DFT results

## orthorhombic Ba2MgS3 (No. 71)
PET-OMAD-S (machine-learned potential) results
volume: 26.9 Å³ per atom

## rhombohedral Ag2MgHgF6 (No. 148)
HSE06 results
remark: doubtful: it includes the strain energy of another functional's geometry
formation energy: -1.97 eV per atom

## tetragonal CuSc2AsS2 (No. 119)
N12 results
remark: doubtful
static dielectric constant: 12.5

## tetragonal AgGa5S4Se4 (No. 111)
PBEsol results
electron effective mass: 0.16 electron masses

## tetragonal Li3PO4 (No. 121)
r2SCAN+D3(BJ) results
calculated smallest direct gap: 7.390 eV
lab value: Li3PO4 (γ, Pnma): band gap = 8.0 eV (single crystal)

## orthorhombic Cd2Cl3Br (No. 25)
LDA results
formation energy: -1.17 eV per atom

## ZrAsSe (Immm)
MS-PBEl results
density of states within about 0.2 eV of the Fermi level: 0.153 states/eV per atom

## Mg2PtPd (I4/mmm)
PBEsol results
volume: 15.4 Å³ per atom

## orthorhombic NbPd2 (No. 63), at the lattice parameters of NbNi2
r²SCAN results
density of states within about 0.2 eV of the Fermi level: 0.673 states/eV per atom
Drude plasma energy (mean over directions): 5.056 eV
resistivity times mean free path, ρλ (mean over directions): 9.346 10⁻¹⁶ Ω m²

## trigonal CdSnTeO6 (No. 149), at the lattice parameters of CdGeTeO6
HSE06 results
calculated band gap: 3.93 eV

## orthorhombic Ga5AlN6 (No. 65), (001) biaxial strain, ε = -1%
r²SCAN results
longest distance from Al to its first shell of neighbours: 2.115 Å
strain normal to the (001) plane: 0.997 %

## Zn3Se2Te (P3m1)
r²SCAN results
hole mass (harmonic mean over directions): 0.307 m_e